Calculated properties

| Crystal | Space group | Functional | Remark | Result |
|---|---|---|---|---|
| CrCs3F5 | P4/mbm | r2SCAN+U | - | volume per atom 21.9 Å³/atom |
| PbPdCa | Pnma | PBE | - | ρ_calc 8.00 g/cm3; energy above the convex hull of competing phases -39 meV per atom; cohesion energy 3.47 eV per atom; N(EF) 0.46 per eV per atom |
| NdMn6GaGe5 | Amm2 | r²SCAN | 4f moments left out | largest atom-resolved magnetic moment 3.50 μ_B; net magnetization 0.00 T; absolute spin polarisation at the Fermi level 0.0 %; ferromagnetic stabilization energy relative to the lowest competing magnetic order -66 meV per magnetic atom |
| SnGaLiF6 | Cm | r²SCAN | - | formation energy -2.76 eV per atom |
| LiOH·2H2O | P1 | r2SCAN+rVV10 | - | average sound velocity vm 3.57 km/s; minimum sound velocity over all directions 2.44 km/s; polycrystalline specific acoustic impedance ρv_L 9.7 MRayl; minimum lattice thermal conductivity at 300 K (Cahill model) 1.52 W/m·K |
| ordered InTe0.5S0.5 | Pmn21 | r2SCAN+rVV10 | - | formation energy -0.51 eV per atom |
| Th2Ni17 | R-3m | r²SCAN | - | formation energy -0.21 eV per atom |
| Rb2Au3In | Pmma | PBE | - | volume per atom 30.3 Å³/atom |